Compound	Symmetry	System	Functional	Remark	Energy of the lowest-lying plasmon mode for the most conducting or the mean polarization [eV]
Na2CaHg	Pmmn	-	r2SCAN+rVV10, for the best-conducting or the mean polarisation	-	5.14
AlB2-type zirconium boride	P6/mmm, #191	-	r2SCAN, for the best-conducting or the mean polarisation	-	20.82
HgTaS₂	Pmc2₁, #26	wavelength: 1425, thickness: 10	r2SCAN, for the best-conducting or the mean polarisation	-	2.08
tantalum(IV) selenide	Fd-3m, #227	-	r2SCAN, for the best-conducting or the mean polarisation	-	21.02
BaPt₂Al₂	I4/mmm, #139	wavelength: 633, thickness: 10	PBEsol, for the best-conducting or the mean polarisation	above a zero of ε1 at 2.88 eV that is too damped to count	11.94